First-principles data

With HSE, we obtain for MgSn$_2$ [P$\bar{6}$2m] (remark: doubtful: it includes the strain energy of another functional's geometry) an energy of formation of 0.05 eV per atom.